thermal-mode ALD Ru on Ru(0001) (precursor: RuH₂(PF₃)₄, co-reactant: (CH₃)₂NNH₂), doses: 10 Pa for 2 s then 100 Pa for 10 s, with 5 s purges by a mean-field microkinetic model on optB88-vdW//rev-vdW-DF2 (worse than guessing on published processes) (remark: this model missed its lab check; unlimited, CVD-like growth from an endless supply of gas, with solid C favoured) -> net Ru growth per cycle (100 °C) 0.20 atoms/nm², net Ru growth per cycle (200 °C) 0.63 atoms/nm²